Simulation summary

Compound & Symmetry & System & Method & Remark & Result \\
\hline
a-In–Ga–Zn–O with cation ratio In:Ga:Zn = 2:1:1 & - & 36 In atoms, quenched structure 7, no defects & HSE06 on r2SCAN geometries & such values missed their lab check, which had only other elements; a learned potential made the glass & average absolute nuclear quadrupole coupling constant C_Q of ¹¹⁵In across all sites 194 MHz; mean indium-115 quadrupolar coupling magnitude C_Q for the 3 atoms with 4 oxygen nearest neighbours 288 MHz; mean indium-115 quadrupolar coupling magnitude C_Q for the 17 atoms with 5 oxygen nearest neighbours 181 MHz; mean indium-115 quadrupolar coupling magnitude C_Q for the 16 atoms with 6 oxygen nearest neighbours 191 MHz \\
gas-phase reaction SiF3(NH2) → SiF3 + NH2 & - & - & a collision-limit estimate on PBE0-D3(BJ) & not checked against measurements & log10 of the upper limit to the high-pressure-limit rate constant (s⁻¹) at 200 °C -34.9; log10 of the upper limit to the high-pressure-limit rate constant (s⁻¹) at 300 °C -25.7; log10 of the upper limit to the high-pressure-limit rate constant (s⁻¹) at 400 °C -19.3 \\
gaseous WEtF5 & - & name: ethylpentafluorotungsten & ωB97X-D3(BJ) & - & largest F–W–F bond angle 168 degrees \\
an adlayer of iPr-dad on Si-terminated CoSi2(111) & - & 1.49 nm² cell, iPr-dad: 1,4-diisopropyl-1,4-diazabutadiene & rev-vdW-DF2 & a forced packing, past saturation & work function Φ at 2.7 nm⁻² 3.47 eV; average net Bader charge on each adsorbate at 2.7 nm^-2 -1.33 e; work function Φ at 3.4 nm⁻² 3.04 eV; average net Bader charge on each adsorbate at 3.4 nm^-2 -1.37 e \\
low-density a-InGaZnO4 (ρ = 5.53 g/cm³) & - & O atom (bonded to 3 In and 1 Zn; 2.75 Å from the defect) at an O vacancy holding one H (charge -1; as H on metal; the missing O was bonded to 2 In and 1 Zn; nearest metals In at 2.0 Å, In at 2.1 Å, Zn at 2.7 Å, Zn at 3.5 Å and In at 3.6 Å) & HSE06 on r2SCAN geometries & such values missed their lab check; a learned potential made the glass; it may ionize in a larger cell; metals trap two of the electrons, and in HSE06 such forms are almost never as stable as charge +1 & ¹⁷O QCC (C_Q) -2.64 MHz \\
α-quartz SiO2 & P3221 & As on Si's site next to F on O's site, charge +1, spin 1/2, about C1 symmetry, nucleus: O with 2 Si at 1.61 to 1.63 Å, 3.13 Å from the atom with the most spin & PBEsol on HSE06 geometries & this charge is never the stable one & isotropic ¹⁷O HFCC -4.05 MHz; ¹⁷O axial hyperfine parameter b with A∥ = a + 2b -1.77 MHz; ¹⁷O quadrupole coupling constant -4.93 MHz; integrated spin magnetization in the atom's Voronoi volume 0.014 electrons \\
the gas-phase ion-pair formation e⁻ + RhF3 → RhF2⁺ + F⁻ + e⁻ & - & - & ωB97M-V//ωB97X-D3(BJ) & not checked against measurements & thermochemical threshold at 0 K 9.85 eV \\
Pt substituting for one Si atom at a depth of 0.4 Å in Si-terminated TaSi2(10-12) & - & - & rev-vdW-DF2 & this method missed its lab check on pure metals & substitutional energy of Pt at the Si site (μ_Pt and μ_Si from the pure solids) 0.43 eV; seg. energy (ref. like site at depth 4.2 Å, negative favors this site) -0.48 eV \\
gaseous MoCl4(NMe2) & - & name: tetrachloro(dimethylamido)molybdenum & binary-encounter-Bethe (BEB) theory on Hartree-Fock orbitals with an ωB97M-V threshold & not checked against measurements; Hartree-Fock's electronic state may differ from DFT's & total cross section for ionization by electron impact at 70 eV 23.6 Å²; total cross section for ionization by electron impact at 100 eV 22.9 Å²; total cross section for ionization by electron impact at 200 eV 18.1 Å²; total cross section for ionization by electron impact at 500 eV 10.5 Å²; total cross section for ionization by electron impact at 1000 eV 6.37 Å² \\
Ni/Si-terminated NiSi(111) with one Si atom in the outermost plane replaced by Sn & - & indexed with b < a < c & BEEF-vdW on rescaled rev-vdW-DF2 geometries & the same calculation in rev-vdW-DF2 missed its lab check on pure metals & E_sub (Sn replacing Si, solid α-Sn and solid Si references) -0.43 eV; seg. energy (ref. like site at depth 4.9 Å, negative favors this site) -1.67 eV \\
gas-phase electron-impact dissociative ionization e + NbBr5 → NbBr4⁺ + Br + 2e & - & - & B2GP-PLYP-D3(BJ)//ωB97X-D3(BJ) & not checked against measurements & thermochemical threshold at 0 K 9.62 eV \\
the gas-phase dissociative ionization e⁻ + CoMe(CO)2 → CoMe(CO)⁺ + CO + 2 e⁻ & - & - & PBE0-D3(BJ)//ωB97X-D3(BJ) & not checked against measurements & thermochemical threshold at 0 K 8.77 eV \\